DFT results

When V_Cu⁰ in CuOsZr2 in P4/mmm (32-atom supercell) is calculated with PBE, the mean radial shift ⟨Δr⟩ of the defect's first neighbours (negative if inward) is -0.045 angstrom and the largest displacement of a host atom is 0.046 angstrom.